{"compound": "Cr3W3Ge2", "space_group": "R32", "method": "DFT-HSE06", "volume [Å3/atom]": 13.4}